At the LAK on r2SCAN geometries level, an O atom (bonded to 1 In, 1 Ga and 2 Zn; 2.49 Å from the defect) at an O vacancy holding two H (charge 0; as two H on metals; the missing O was bonded to 2 In, 1 Ga and 1 Zn; nearest metals Ga at 1.7 Å, Zn at 2.1 Å, In at 2.5 Å, In at 2.8 Å and Ga at 2.9 Å) in amorphous InGaZnO4 of low density (5.53 g/cm³) (remark: such values missed their lab check; a learned potential made the glass) shows a NQCC C_Q for ¹⁷O of 1.48 MHz.